Relaxed structures from a DFT study of HCOO adsorbed on Rh(100)

They can include metastable forms and reference structures, such as a clean host or a free molecule. Learned potentials proposed many of the starting structures, and made any amorphous part.

A slab (CHO2Rh80), relaxed in rev-vdW-DF2 with the first 48 atoms held:
84
Lattice="10.7803 0 0 0 10.7803 0 0 0 25" pbc="T T F"
Rh 0 0 6
Rh 2.695 0 6
Rh 5.39 0 6
Rh 8.085 0 6
Rh 0 2.695 6
Rh 2.695 2.695 6
Rh 5.39 2.695 6
Rh 8.085 2.695 6
Rh 0 5.39 6
Rh 2.695 5.39 6
Rh 5.39 5.39 6
Rh 8.085 5.39 6
Rh 0 8.085 6
Rh 2.695 8.085 6
Rh 5.39 8.085 6
Rh 8.085 8.085 6
Rh 1.347 1.347 7.906
Rh 4.043 1.347 7.906
Rh 6.738 1.347 7.906
Rh 9.433 1.347 7.906
Rh 1.347 4.043 7.906
Rh 4.043 4.043 7.906
Rh 6.738 4.043 7.906
Rh 9.433 4.043 7.906
Rh 1.347 6.738 7.906
Rh 4.043 6.738 7.906
Rh 6.738 6.738 7.906
Rh 9.433 6.738 7.906
Rh 1.347 9.433 7.906
Rh 4.043 9.433 7.906
Rh 6.738 9.433 7.906
Rh 9.433 9.433 7.906
Rh 0 0 9.811
Rh 2.695 0 9.811
Rh 5.39 0 9.811
Rh 8.085 0 9.811
Rh 0 2.695 9.811
Rh 2.695 2.695 9.811
Rh 5.39 2.695 9.811
Rh 8.085 2.695 9.811
Rh 0 5.39 9.811
Rh 2.695 5.39 9.811
Rh 5.39 5.39 9.811
Rh 8.085 5.39 9.811
Rh 0 8.085 9.811
Rh 2.695 8.085 9.811
Rh 5.39 8.085 9.811
Rh 8.085 8.085 9.811
Rh 1.345 1.345 11.726
Rh 4.043 1.345 11.726
Rh 6.74 1.345 11.726
Rh 9.433 1.35 11.726
Rh 1.345 4.045 11.726
Rh 4.043 4.045 11.726
Rh 6.74 4.045 11.726
Rh 9.433 4.04 11.726
Rh 1.359 6.746 11.743
Rh 6.727 6.746 11.743
Rh 9.433 6.736 11.727
Rh 1.359 9.424 11.743
Rh 6.727 9.424 11.743
Rh 9.433 9.435 11.727
Rh 4.043 6.745 11.756
Rh 4.043 9.426 11.755
Rh 2.688 0.022 13.549
Rh 5.397 0.022 13.549
Rh 2.696 2.695 13.549
Rh 5.39 2.695 13.549
Rh 2.688 5.368 13.549
Rh 5.397 5.368 13.549
Rh 8.1 8.085 13.548
Rh 10.765 8.085 13.548
Rh 8.091 0.005 13.553
Rh 10.775 0.005 13.553
Rh 0.001 2.695 13.554
Rh 8.084 2.695 13.554
Rh 8.091 5.385 13.553
Rh 10.775 5.385 13.553
Rh 2.652 8.085 13.638
Rh 5.433 8.085 13.638
O 2.906 8.088 15.703
O 5.179 8.089 15.703
C 4.043 8.09 16.258
H 4.043 8.094 17.365

A slab (CHO2Rh80), relaxed in rev-vdW-DF2 with the first 48 atoms held:
84
Lattice="10.7803 0 0 0 10.7803 0 0 0 25" pbc="T T F"
Rh 0 0 6
Rh 2.695 0 6
Rh 5.39 0 6
Rh 8.085 0 6
Rh 0 2.695 6
Rh 2.695 2.695 6
Rh 5.39 2.695 6
Rh 8.085 2.695 6
Rh 0 5.39 6
Rh 2.695 5.39 6
Rh 5.39 5.39 6
Rh 8.085 5.39 6
Rh 0 8.085 6
Rh 2.695 8.085 6
Rh 5.39 8.085 6
Rh 8.085 8.085 6
Rh 1.347 1.347 7.906
Rh 4.043 1.347 7.906
Rh 6.738 1.347 7.906
Rh 9.433 1.347 7.906
Rh 1.347 4.043 7.906
Rh 4.043 4.043 7.906
Rh 6.738 4.043 7.906
Rh 9.433 4.043 7.906
Rh 1.347 6.738 7.906
Rh 4.043 6.738 7.906
Rh 6.738 6.738 7.906
Rh 9.433 6.738 7.906
Rh 1.347 9.433 7.906
Rh 4.043 9.433 7.906
Rh 6.738 9.433 7.906
Rh 9.433 9.433 7.906
Rh 0 0 9.811
Rh 2.695 0 9.811
Rh 5.39 0 9.811
Rh 8.085 0 9.811
Rh 0 2.695 9.811
Rh 2.695 2.695 9.811
Rh 5.39 2.695 9.811
Rh 8.085 2.695 9.811
Rh 0 5.39 9.811
Rh 2.695 5.39 9.811
Rh 5.39 5.39 9.811
Rh 8.085 5.39 9.811
Rh 0 8.085 9.811
Rh 2.695 8.085 9.811
Rh 5.39 8.085 9.811
Rh 8.085 8.085 9.811
Rh 1.344 1.345 11.723
Rh 4.043 1.348 11.72
Rh 6.741 1.345 11.723
Rh 9.433 1.346 11.725
Rh 1.36 4.05 11.739
Rh 6.725 4.05 11.739
Rh 9.433 4.035 11.72
Rh 4.043 4.056 11.747
Rh 1.343 6.738 11.735
Rh 6.742 6.738 11.735
Rh 9.433 6.737 11.722
Rh 1.363 9.418 11.742
Rh 4.043 9.424 11.737
Rh 6.722 9.418 11.742
Rh 9.433 9.439 11.719
Rh 4.043 6.739 11.761
Rh 8.107 5.384 13.543
Rh 10.758 5.384 13.543
Rh 8.104 8.09 13.545
Rh 10.762 8.09 13.545
Rh 2.691 0.021 13.552
Rh 5.394 0.021 13.552
Rh 8.089 0.003 13.553
Rh 10.776 0.003 13.553
Rh 2.692 2.663 13.552
Rh 5.393 2.664 13.553
Rh 8.088 2.689 13.553
Rh 10.778 2.689 13.553
Rh 2.652 5.309 13.616
Rh 5.433 5.309 13.616
Rh 2.662 8.158 13.609
Rh 5.423 8.158 13.609
O 2.896 6.781 15.273
O 5.189 6.778 15.271
C 4.042 6.287 15.61
H 4.042 5.497 16.378

A slab (CHO2Rh80), relaxed in rev-vdW-DF2 with the first 48 atoms held:
84
Lattice="10.7803 0 0 0 10.7803 0 0 0 25" pbc="T T F"
Rh 0 0 6
Rh 2.695 0 6
Rh 5.39 0 6
Rh 8.085 0 6
Rh 0 2.695 6
Rh 2.695 2.695 6
Rh 5.39 2.695 6
Rh 8.085 2.695 6
Rh 0 5.39 6
Rh 2.695 5.39 6
Rh 5.39 5.39 6
Rh 8.085 5.39 6
Rh 0 8.085 6
Rh 2.695 8.085 6
Rh 5.39 8.085 6
Rh 8.085 8.085 6
Rh 1.347 1.347 7.906
Rh 4.043 1.347 7.906
Rh 6.738 1.347 7.906
Rh 9.433 1.347 7.906
Rh 1.347 4.043 7.906
Rh 4.043 4.043 7.906
Rh 6.738 4.043 7.906
Rh 9.433 4.043 7.906
Rh 1.347 6.738 7.906
Rh 4.043 6.738 7.906
Rh 6.738 6.738 7.906
Rh 9.433 6.738 7.906
Rh 1.347 9.433 7.906
Rh 4.043 9.433 7.906
Rh 6.738 9.433 7.906
Rh 9.433 9.433 7.906
Rh 0 0 9.811
Rh 2.695 0 9.811
Rh 5.39 0 9.811
Rh 8.085 0 9.811
Rh 0 2.695 9.811
Rh 2.695 2.695 9.811
Rh 5.39 2.695 9.811
Rh 8.085 2.695 9.811
Rh 0 5.39 9.811
Rh 2.695 5.39 9.811
Rh 5.39 5.39 9.811
Rh 8.085 5.39 9.811
Rh 0 8.085 9.811
Rh 2.695 8.085 9.811
Rh 5.39 8.085 9.811
Rh 8.085 8.085 9.811
Rh 4.04 1.344 11.723
Rh 9.433 1.343 11.735
Rh 1.333 1.363 11.742
Rh 6.745 1.361 11.739
Rh 1.339 4.043 11.736
Rh 4.043 4.043 11.72
Rh 6.752 4.043 11.747
Rh 1.333 6.722 11.742
Rh 4.04 6.741 11.723
Rh 6.745 6.725 11.739
Rh 9.433 6.742 11.735
Rh 1.354 9.433 11.719
Rh 4.041 9.433 11.724
Rh 6.73 9.433 11.72
Rh 9.432 9.433 11.722
Rh 9.434 4.043 11.761
Rh 0.005 8.104 13.545
Rh 8.079 8.107 13.543
Rh 0.005 10.762 13.545
Rh 8.079 10.758 13.543
Rh 0.073 2.662 13.609
Rh 2.716 2.691 13.552
Rh 5.358 2.692 13.552
Rh 8.005 2.652 13.616
Rh 0.073 5.423 13.608
Rh 2.716 5.394 13.552
Rh 5.358 5.393 13.553
Rh 8.004 5.433 13.617
Rh 2.698 8.089 13.553
Rh 5.385 8.088 13.553
Rh 2.698 10.777 13.553
Rh 5.385 10.778 13.553
O 9.474 2.895 15.268
O 9.472 5.189 15.267
C 8.976 4.042 15.602
H 8.183 4.041 16.367

A slab (CHO2Rh80), relaxed in rev-vdW-DF2 with the first 48 atoms held:
84
Lattice="10.7803 0 0 0 10.7803 0 0 0 25" pbc="T T F"
Rh 0 0 6
Rh 2.695 0 6
Rh 5.39 0 6
Rh 8.085 0 6
Rh 0 2.695 6
Rh 2.695 2.695 6
Rh 5.39 2.695 6
Rh 8.085 2.695 6
Rh 0 5.39 6
Rh 2.695 5.39 6
Rh 5.39 5.39 6
Rh 8.085 5.39 6
Rh 0 8.085 6
Rh 2.695 8.085 6
Rh 5.39 8.085 6
Rh 8.085 8.085 6
Rh 1.347 1.347 7.906
Rh 4.043 1.347 7.906
Rh 6.738 1.347 7.906
Rh 9.433 1.347 7.906
Rh 1.347 4.043 7.906
Rh 4.043 4.043 7.906
Rh 6.738 4.043 7.906
Rh 9.433 4.043 7.906
Rh 1.347 6.738 7.906
Rh 4.043 6.738 7.906
Rh 6.738 6.738 7.906
Rh 9.433 6.738 7.906
Rh 1.347 9.433 7.906
Rh 4.043 9.433 7.906
Rh 6.738 9.433 7.906
Rh 9.433 9.433 7.906
Rh 0 0 9.811
Rh 2.695 0 9.811
Rh 5.39 0 9.811
Rh 8.085 0 9.811
Rh 0 2.695 9.811
Rh 2.695 2.695 9.811
Rh 5.39 2.695 9.811
Rh 8.085 2.695 9.811
Rh 0 5.39 9.811
Rh 2.695 5.39 9.811
Rh 5.39 5.39 9.811
Rh 8.085 5.39 9.811
Rh 0 8.085 9.811
Rh 2.695 8.085 9.811
Rh 5.39 8.085 9.811
Rh 8.085 8.085 9.811
Rh 1.347 1.349 11.735
Rh 4.043 1.347 11.726
Rh 6.739 1.346 11.735
Rh 9.433 1.347 11.746
Rh 4.027 4.045 11.727
Rh 6.732 4.048 11.719
Rh 9.434 4.042 11.735
Rh 1.35 6.722 11.727
Rh 4.043 6.738 11.728
Rh 9.433 6.738 11.726
Rh 6.735 6.753 11.727
Rh 1.353 9.427 11.719
Rh 4.058 9.43 11.727
Rh 9.431 9.434 11.735
Rh 1.32 4.015 11.769
Rh 6.765 9.46 11.769
Rh 5.374 2.703 13.546
Rh 8.037 2.743 13.527
Rh 8.077 5.406 13.546
Rh 0.008 8.069 13.546
Rh 0.048 10.733 13.527
Rh 2.711 10.772 13.546
Rh 5.378 0.005 13.562
Rh 8.1 0.015 13.644
Rh 2.707 2.69 13.562
Rh 10.765 2.68 13.644
Rh 2.696 5.392 13.558
Rh 5.388 5.392 13.552
Rh 10.775 5.402 13.562
Rh 2.697 8.083 13.552
Rh 5.389 8.084 13.558
Rh 8.09 8.073 13.562
O 8.62 0.533 15.621
O 10.245 2.162 15.621
C 9.433 1.347 16.152
H 9.433 1.347 17.261
